Computed values

monoclinic intermetallic Zr2CuPdAl2 (space group C2/m) by DFT (PBEsol) => B0 139 GPa
trigonal Co2AlSi2 (cobalt aluminum silicide) (space group P-3m1) by PET-OMAD-S (machine-learned potential) => B0 179 GPa
cubic intermetallic Ta3Mo5 (space group Im-3m) by PET-OMat-S (machine-learned potential) => B0 230 GPa
orthorhombic Ca2PdPtGe6 (calcium palladium platinum germanide) (space group Amm2) by DFT (r2SCAN) => B0 87 GPa
TaNb2Ga (space group P4/mmm) by PET-OMAD-S (machine-learned potential) => B0 159 GPa
Pt3Ni2Cu (space group P4/mmm) by DFT (r2SCAN) (remark: doubtful) => B0 225 GPa
hexagonal SrLiAs (strontium lithium arsenide) (space group P63/mmc) by PBEsol+D3(BJ) => B0 48 GPa
monoclinic MgHfF6 (magnesium hafnium fluoride) (space group C2/m) by SevenNet-0 (machine-learned potential) (remark: doubtful) => B0 81 GPa